When bulk ZnSe (F-43m) in which 3.12% of the zinc sites are occupied by indium (impurity density 6.9×10²⁰ cm⁻³) (without spin-orbit coupling, periodic arrangement of neutral dopant atoms, undoped bulk r2SCAN cell dimensions) is calculated with DFT (r2SCAN) (remark: not checked against measurements; its carriers are neither clearly free nor bound), the magnetic moment per dopant atom is 0.68 Bohr magnetons, the magnetic moment of the indium atom is 0.21 Bohr magnetons and the spin moment on the atoms adjacent to In is 0.25 Bohr magnetons.

When tungsten-doped α-Ga₂O₃ (R-3c), 3.12% Ga-site substitution, 1.3×10²¹ cm⁻³ (periodic neutral dopants, r2SCAN lattice of the undoped material, dopant site symmetry 3, SOC not included) is calculated with DFT (r2SCAN) (remark: not checked against measurements), the magnetic moment per dopant atom is 2.93 Bohr magnetons, the magnetic moment of the tungsten atom is 2.22 Bohr magnetons and the spin moment on the atoms adjacent to W is 0.13 Bohr magnetons.

When titanium-doped α-Ga₂O₃ (R-3c), 3.12% Ga-site substitution, 1.3×10²¹ cm⁻³ (periodic neutral dopants, r2SCAN lattice of the undoped material, dopant site symmetry 1, SOC not included) is calculated with HSE06 on r2SCAN geometries (remark: not checked against measurements; another form is close in energy, and other methods may prefer it), the magnetic moment per dopant atom is 1 Bohr magnetons, the magnetic moment of the titanium atom is 0.88 Bohr magnetons and the spin moment on the atoms adjacent to Ti is -0.01 Bohr magnetons.

We ran LAK on r2SCAN geometries on Si (Fd-3m) with Zn on 1.56% of the Si sites (7.7×10²⁰ cm⁻³) (periodic array of neutral dopants, at the undoped r2SCAN lattice, no spin-orbit coupling) (remark: not checked against measurements; its carriers are neither clearly free nor bound) and found that its magnetic moment per dopant atom is 0.90 Bohr magnetons, its magnetic moment of the zinc atom is 0.08 Bohr magnetons and its spin moment on the atoms adjacent to Zn is 0.16 Bohr magnetons.

We ran DFT (r2SCAN) on bulk InP (F-43m) in which 1.56% of the indium sites are occupied by carbon (impurity density 3.1×10²⁰ cm⁻³) (neutral-dopant supercell, cell held at the pristine r2SCAN+rVV10 lattice, point symmetry 3m at the site, spin-orbit coupling omitted) (remark: not checked against measurements; another form is close in energy, and other methods may prefer it) and found that its magnetic moment per dopant atom is 1 Bohr magnetons, its magnetic moment of the carbon atom is 0.33 Bohr magnetons and its spin moment on the atoms adjacent to C is 0.02 Bohr magnetons.

When bulk ZnSe (F-43m) in which 3.12% of the zinc sites are occupied by gallium (impurity density 6.9×10²⁰ cm⁻³) (without spin-orbit coupling, periodic arrangement of neutral dopant atoms, undoped bulk r2SCAN cell dimensions) is calculated with LAK on r2SCAN geometries (remark: not checked against measurements; its carriers are neither clearly free nor bound), the magnetic moment per dopant atom is 0.94 Bohr magnetons, the magnetic moment of the gallium atom is 0.29 Bohr magnetons and the spin moment on the atoms adjacent to Ga is 0.33 Bohr magnetons.